Computed values

CuAu-I ordered GaInAs2, substitutional Ta impurity at the Ga site, total spin moment of 0 μB in the +2 charge state and 1 μB in the +1 charge state | DD-r2SCAN | (1+/2+) CTL above the VBM 0.13 eV | (1+/2+) CTL below the CBM 0.52 eV
zinc-blende AlAs (F-43m), Si on Al's site next to Si on Al's site, charge 0, Cs symmetry, local vibrational mode: the 3rd highest of 6 found about its light atoms, mostly of atoms other than the defect's Si and Si, in a phonon gap | HSE06 at r2SCAN's lattice (remark: its lab check passed, but had no case like this; the defect has a further local mode, which wasn't calculated) | harmonic vibrational frequency (64-site supercell, single k-point) 321 1/cm
Nb_5 cluster on low-cristobalite SiO2(101) with 4.9 single silanol groups per square nanometre, lowest-energy isomer identified, without surface reaction | DFT (PBEsol) (remark: the same calculation in r2SCAN+rVV10 missed its lab check; may include a change of the surface itself; rests on an intact structure that is metastable against reacting with the surface; the program warned about an electronic state) | binding energy per atom relative to free atoms (positive = bound) 4.85 eV
transition state of the gas-phase protolysis SiH(N(CH3)2)(OH)2 + H2O → Si(N(CH3)2)(OH)3 + H2, singlet pathway | ωB97X-D3(BJ) | breaking Si–H bond length 1.79 Å | Mayer bond index of the breaking Si···H bond 0.51 | breaking H–O bond length 1.12 Å | Mayer bond index of the breaking H···O bond 0.55 | r_Si–O (forming bond) 1.85 Å | Mayer bond index for the forming Si-O bond 0.70
Cu (Fm-3m), Ga impurity on the (111) surface, stepped (557) surface, no reconstruction, 12.4 Å wide terraces, close-packed A steps decorated with one Ga adatom every 7.6 Å | DFT (PBEsol) | vertical position with respect to the bulk-terminated step edge (positive upward) -0.10 Å | in-plane offset Δx from the unrelaxed step edge in the step-down direction 2.09 Å | nearest Ga–Cu separation 2.46 Å
β-SiC, interstitial Mn, q = +2, 5 unpaired spins, without phonon-carrier scattering | PBEsol (partly with r2SCAN force constants) + T-matrix and Boltzmann transport (remark: the same calculation in r2SCAN missed its lab check on dopants that give free carriers; the defect's scattering is probably a little low; leaves out scattering by the defect's spin or reorientation; may not be converged in the phonon mesh; rough, as it's largely extrapolated to long waves) | κph (T = 300 K, n_def = 1 × 10²¹ cm⁻³) 83.9 W/m-K
wurtzite ZnO (P63mc), vacancy–Li defect pair (V_O–Li_Zn), charge 0, spin 1/2, about Cs symmetry, nucleus: Zn with 3 O at 1.94 to 1.95 Å, with the most spin, mean of 2 alike | HSE06 hybrid DFT (remark: this charge is never the stable one; the isotropic part lacks core polarization) | ⁶⁷Zn isotropic hyperfine interaction A_iso 120 MHz | ⁶⁷Zn dipolar hyperfine coupling T (A∥ = a_iso + 2T) 6.97 MHz
bare Ni(111), ordered monolayer of the phosphonic acid C18H39O3P (R-PO(OH)2 → RPO3* + H2, R = octadecyl), 4.81 molecules per nm², 1 per cell | rev-vdW-DF2 (remark: this kind of calculation missed its lab check; such changes were mostly too negative) | work function shift relative to the uncoated surface -1.24 eV
the gas-phase dissociation P(NMe2)3⁺ → P(NMe2)2 + NMe2⁺ (rearranged) | ωB97M-V//ωB97X-D3(BJ) (remark: not checked against measurements) | D(0 K) 1.93 eV
non-crystalline Ga-Zn oxide of metal composition Ga:Zn = 5:1, Ga atom (with a share of the trapped electrons; neighbours O at 1.84, 1.97 and 1.98 Å; nearest metal Ga at 2.41 Å; 3.88 Å from the defect) at interstitial H (charge -1; as a hydroxyl; nearest metals Ga at 2.4 Å, Ga at 2.6 Å, Ga at 2.7 Å, Zn at 3.0 Å and Ga at 3.2 Å) | HSE06 on r2SCAN geometries (remark: such values missed their lab check; a learned potential made the glass; metals trap two of the electrons) | gallium-71 quadrupolar coupling C_Q -33.9 MHz | asymmetry parameter of the nuclear quadrupole interaction 0.50
Ir(111) carrying 0.25 ML fcc-site O in a (2×2) overlayer, with 23.6 F atoms per nm² adsorbed, removal of one surface atom as IrF3(g), periodic surface cell, 1.02 nm² in area | r2SCAN+rVV10 (remark: not checked against measurements; a rebuilt layer, which a real surface needn't reach; an upper bound) | removal energy at the easiest site found, with any ligands taken from the surface 4.11 eV
2-atom Co cluster on the clean buckled-dimer Ge(100)-p(2×2) surface, lowest-energy isomer located, incl. any surface reaction | r2SCAN+rVV10 (remark: this method missed its lab check; an atom lies within the surface; it reacts with the surface, and a lower structure may well be missing; the reference is hcp Co, though this method puts fcc lower) | formation energy per metal atom (reference: bulk metal) 0.80 eV